Calculations on the reaction CoCp(CO)2 → Co(C5H5)(CO)* + CO* (CoCp(CO)2 = dicarbonyl(cyclopentadienyl)cobalt) at a full inhibitor layer of aniline (bound by aniline → C6H6N* + ½ H2; 2.0 per nm²), less one molecule per cell, on Co(0001) (clean surface) (in-plane cell area 1.47 nm²) with r2SCAN+rVV10 (remark: not checked against measurements; from a constrained structure, not a true saddle) yield an E$_{TS}$ relative to the separated reactants of -2.69 eV, an E$_{a}$ from the adsorbed state of 0.05 eV and an inhibitor-induced shift in transition-state energy (inhibited minus uninhibited surface, each at its best site) of -0.16 eV.

With rev-vdW-DF2//r2SCAN+rVV10, we obtain for the reaction Hf(NMe2)4 → HfC8H24N4(H)* (in which the surface's O-H bond parts, with what it took from the surface in brackets; Hf(NMe2)4 = tetrakis(dimethylamido)hafnium) at a full inhibitor layer of benzoic acid (bound by PhCOOH + OH* → C7H5O2* + H2O; 5.0 per nm²) on a-HfO$_{2}$ with a surface OH coverage of 6.7 per nm² (in-plane cell area 1.19 nm²) (remark: not checked against measurements; a surface atom is drawn up, over an unknown barrier; from a constrained structure, not a true saddle; one patch of a glass that a learned potential made) an E$_{TS}$ relative to the separated reactants of 3.17 eV and an E$_{a}$ from the adsorbed state of 3.82 eV.

With r2SCAN+rVV10, we obtain for the reaction Ru(tmm)(CO)3 → Ru(tmm)(CO)2* + CO* (Ru(tmm)(CO)3 = tricarbonyl(trimethylenemethane)ruthenium) at a full inhibitor layer of p-toluidine (bound by toluidine → C7H8N* + ½ H2; 5.6 per nm²) on bare TiN(100) (1.78 nm² cell) (remark: not checked against measurements; a surface atom is drawn up, over an unknown barrier; from a constrained structure, not a true saddle; its electronic state is in doubt) an E$_{TS}$ relative to the separated reactants of 6.13 eV, an E$_{a}$ from the adsorbed state of 6.51 eV and an inhibitor-induced shift in transition-state energy (inhibited minus uninhibited surface, each at its best site) of 6.90 eV.

With optB88-vdW//r2SCAN+rVV10, we obtain for the reaction O-H* + Ru(EtCp)2 → O-Ru(EtCp)* + EtCpH (Ru(EtCp)2 = bis(ethylcyclopentadienyl)ruthenium) at a full inhibitor layer of (3-aminopropyl)triethoxysilane (bound by APTES + H* → SiC7H18NO2* + C2H6O; 0.7 per nm²) on methylated amorphous SiO$_{2}$ with 2.8 Si-CH$_{3}$/nm² and 1.4 OH/nm² (model of SiOCH) (in-plane cell area 1.45 nm²) (remark: not checked against measurements; one patch of a glass that a learned potential made; the slab may have a lower form) an E$_{TS}$ relative to the separated reactants of 1.49 eV, an E$_{a}$ from the adsorbed state of 2.62 eV, an inhibitor-induced shift in transition-state energy (inhibited minus uninhibited surface, each at its best site) of 0.68 eV, an energy of the adsorbed products relative to the separated reactants of 0.72 eV and a ΔE, separated reactants → separated products of 2.24 eV.

With r2SCAN+rVV10, we obtain for the reaction N-H* + Ru(tmm)(CO)3 → N-Ru(CO)3(tmm·H)* (Ru(tmm)(CO)3 = tricarbonyl(trimethylenemethane)ruthenium) at a full inhibitor layer of 1,2-ethanedithiol (bound by ethanedithiol + NH2* → C2H5S2* + NH3; 3.4 per nm²) on amorphous Si3N4 with 4.3 NH2 and 4.3 NH per nm² (1.16 nm² cell) (remark: not checked against measurements; from a constrained structure, not a true saddle; its edge-sharing tetrahedra may be unusually reactive; one patch of a glass that a learned potential made; the reference layer relaxed to a lower form; the slab has a lower form; the true top may be higher) an E$_{TS}$ relative to the separated reactants of 1.84 eV and an inhibitor-induced shift in transition-state energy (inhibited minus uninhibited surface, each at its best site) of 1.46 eV.

With optB88-vdW//r2SCAN+rVV10, we obtain for the reaction RuO4 → RuO3* + O* at a full inhibitor layer of 1-hexyne (bound by BuCCH → C6H9* + ½ H2; 6.3 per nm²) on Ru(0001) (clean surface) (in-plane cell area 1.57 nm²) (remark: not checked against measurements; a higher saddle may lie on the way; the top may be a constrained point on the way into the layer; the top of the way in, as none of the reaction's own was located) an E$_{TS}$ relative to the separated reactants of 1.98 eV and an inhibitor-induced shift in transition-state energy (inhibited minus uninhibited surface, each at its best site) of 6.54 eV.

Calculations on the reaction [C5H14NSi]* + HfCl4 → Cl* + [C5H14NSi]HfCl3* at a full inhibitor layer of (dimethylamino)trimethylsilane (bound by SiMe3(NMe2) → SiC5H14N* + ½ H2; 1.9 per nm²) on bare cubic TaN(100), distorted (1.54 nm² cell) with r2SCAN+rVV10 (remark: not checked against measurements; from a constrained structure, not a true saddle; its electronic state is in doubt; other bonds change too; the ideal slab's distortion is peculiar to this cell; the true top may be higher) yield an E$_{TS}$ relative to the separated reactants of 1.57 eV and an E$_{a}$ from the adsorbed state of 4.35 eV.

With optB88-vdW//r2SCAN+rVV10, we obtain for the reaction MoO2Cl2 → MoO2Cl* + Cl* on (110)-oriented W with a (2×1) superstructure of O in threefold hollows (one O per two surface W atoms) (in-plane cell area 1.13 nm²) (remark: r2SCAN+rVV10 missed its lab check on barriers; a lower path may exist; a structure isn't fully relaxed; other bonds change too) an E$_{TS}$ relative to the separated reactants of -1.79 eV.

Calculations on the reaction Si(OH)(OtBu)3 → Si(OH)(OtBu)2* + OtBu* (Si(OH)(OtBu)3 = tris(tert-butoxy)(hydroxy)silane) at a full inhibitor layer of aniline (bound by aniline → C6H6N* + ½ H2; 2.6 per nm²) on Mo(110) (clean surface) (in-plane cell area 1.54 nm²) with optB88-vdW//r2SCAN+rVV10 (remark: not checked against measurements; from a constrained structure, not a true saddle) yield an E$_{TS}$ relative to the separated reactants of 3.82 eV, an E$_{a}$ from the adsorbed state of 4.99 eV and an inhibitor-induced shift in transition-state energy (inhibited minus uninhibited surface, each at its best site) of 5.34 eV.

With RPBE//r2SCAN+rVV10, we obtain for the reaction C8H18O3P* + H2 → OctPO3H2 + H* at a full inhibitor layer of octylphosphonic acid (bound by OctPO3H2 → PC8H18O3* + ½ H2; 5.4 per nm²) on bare Cu(111) (1.48 nm² cell) (remark: r2SCAN+rVV10 missed its lab check on layers' densities and losses; a higher saddle may lie on the way) an E$_{TS}$ relative to the separated reactants of 1.27 eV and a highest barrier measured from an on-path minimum of 0.39 eV.

Calculations on the reaction HfCl4 → HfCl3* + Cl* at a full inhibitor layer of aniline (bound by aniline + OH* → C6H6N* + H2O; 4.9 per nm²), less one molecule per cell, on hydroxylated wurtzite ZnO(0001), with 5.6 bridging OH per nm² (1.44 nm² cell) with HSE06-D3(BJ)//r2SCAN+rVV10 (remark: not checked against measurements; from a constrained structure, not a true saddle; the polar slab has an unscreened field; the top may be a constrained point on the way into the layer) yield an E$_{TS}$ relative to the separated reactants of 0.32 eV.

Calculations on the reaction O-H* + Ru(tmm)(CO)3 → O-Ru(CO)3(tmm·H)* (Ru(tmm)(CO)3 = tricarbonyl(trimethylenemethane)ruthenium) at a full inhibitor layer of aniline (bound by aniline + OH* → C6H6N* + H2O; 3.6 per nm²) on native oxide of Co metal (wurtzite CoO(0001) model, 5.7 bridging OH groups per nm²) (in-plane cell area 1.40 nm²) with optB88-vdW//r2SCAN+rVV10 (remark: not checked against measurements; from a constrained structure, not a true saddle; the true top may be higher; this method nearly closes the oxide's gap) yield an E$_{TS}$ relative to the separated reactants of 1.97 eV, an E$_{a}$ from the adsorbed state of 2.78 eV and an inhibitor-induced shift in transition-state energy (inhibited minus uninhibited surface, each at its best site) of 1.80 eV.